DFT results

Calculations on gold diffusion by exchange with a vacancy in V₂AlC in P6₃/mmc (on Al's site, paired with a vacancy of Al) with DFT (r2SCAN) yield a m_Au, lowest-energy state of 0 μB, a defect relaxation volume in the ground state of 2.7 Å³, a closest Au-V contact in the lowest-energy structure of 2.75 Å and a closest Au-Al contact in the lowest-energy structure of 2.76 Å.